Computed values

- insertion SiH2(CH3)2(g) + SiH2(g) → CH3SiH(CH3)SiH3(g): ωB97M-V//ωB97X-D3(BJ) (remark: this method missed its lab check on activation energies; a lower saddle may exist) ΔHTS (298 K, singlet, step 2 of 2, vs. separated reactants) -60.1 kJ mol⁻¹
- 4-layer-thick MoS2 film with an AbA/CaC/AbA/BaB layer sequence, stacking written from the bottom layer up, anion sites capitalized: rev-vdW-DF2 (remark: not checked against measurements) cell parameter a (kept at the isolated-layer value) 3.163 Å, interlayer adhesion energy per interface 22.69 meV Å⁻², potential step (top vacuum minus bottom vacuum) -0.2 mV, vertical 2D polarization (up is positive) -0.002 pC/m
- F atom adsorbed on Mo(110) at a N precoverage of 8.0 nm⁻², surface cell area 1.12 nm²: rev-vdW-DF2 net atoms-in-molecules (AIM) charge of the adsorbate -0.66 e, ΔΦ (after minus before adsorption) 0.16 eV, largest harmonic frequency of the adsorbed species 412 cm^-1
- wurtzite ZnO, substitutional tin on the zinc site, charge +1, spin 1/2, about C3v symmetry, nucleus: O with 4 Zn at 1.97 to 2.02 Å, 3.17 Å from the atom with the most spin: PBEsol on HSE06 geometries (remark: probably depends on the cell's size) ¹⁷O isotropic hyperfine coupling constant -23.5 MHz, b(¹⁷O) in A∥ = a + 2b -1.26 MHz, e²qQ/h for ¹⁷O 0.21 MHz, Voronoi spin population of the atom 0.015 electrons
- the reaction Mo(N(CH3)2)2* + H* → Mo(N(CH3)2)* + HN(CH3)2* on Si-terminated Mo5Si3(110): RPBE//rev-vdW-DF2 (remark: the saddle is only one stage's, and another may be higher; DFT didn't follow the whole path) Ea relative to separately adsorbed reactants 0.90 eV
- monoclinic (P21/c) Hf0.5Zr0.5O2 with La on 6.25% and Y on 6.25% of cation sites and compensating vacancies on 3.12% of O sites, zero stress, one Hf14Zr14La2Y2O62 special quasirandom structure (SQS): r2SCAN (remark: not checked against measurements) pseudocubic lattice parameter, shortest axis 5.176 Å, intermediate-length cell edge in the pseudocubic setting 5.246 Å, largest pseudocubic lattice parameter 5.336 Å
- Ti adatom on a freestanding 2H-WSe2 monolayer: HSE06 (remark: the same atoms are lower as another defect; such sites, shapes and spins missed their lab check) vertical height of Ti above the outermost atomic layer of the monolayer, charge state +1 1.76 Å, Bader partial charge on the Ti atom, cell charge +1 0.99 e, μ_spin, net, at charge 0 4 μ_B, dNN(Ti–Se), q = 0 2.55 Å, vertical height of Ti above the outermost atomic layer of the monolayer, charge state 0 1.69 Å, Bader partial charge on the Ti atom, cell charge 0 0.80 e
- Zn12Lu (No. 139), r2SCAN lattice parameters and atomic positions: r2SCAN product of bulk resistivity and electron mean free path for current along a, with constant mean free path 19.6 ×10⁻¹⁶ Ω m², resistivity–mean free path product for transport along c, constant-λ approximation 11.0 ×10⁻¹⁶ Ω m², ρλ (constant λ, from direction-averaged σ) 15.5 ×10⁻¹⁶ Ω m²
- reaction PbF(g) + e⁻ → Pb⁺(g) + F⁻(g) + e⁻: B2GP-PLYP-D3(BJ)//ωB97X-D3(BJ) (remark: not checked against measurements) 0 K thermochemical limit for the reaction 7.70 eV
- zinc-blende CdS (F-43m), Ru on Cd's site: HSE06 emission FWHM at 300 K for electron capture in charge state +2 0.40 eV
- gas-phase dissociative electron attachment e⁻ + SiF(NHMe) → Si(NHMe)⁻ + F: r2SCAN-D4//ωB97X-D3(BJ) (remark: not checked against measurements; a ground state's spin is unsure) 0 K thermochemical limit for the reaction 6.00 eV
- perovskite (SrTiO3)_4 cell with Ti occupying 1 of the Sr positions and 1 more left vacant, most favorable arrangement found, P1 symmetry, no external stress: r2SCAN+rVV10 (remark: not checked against measurements) VBM O fraction 0.96, proportion of the conduction band edge derived from titanium states 0.93, proportion of the conduction band edge derived from oxygen states 0.06